Formula, Symmetry, System, Method, Surface energy [J/m²]
(001) Cu2 Mg3 Sr2 surface, C2/m, terminated by half a layer of Mg over Cu, DFT (r2SCAN), 0.71
(10-14) Ga1 Hf2 N1 surface, R-3m, terminated by Hf over GaN, DFT (r2SCAN), 1.35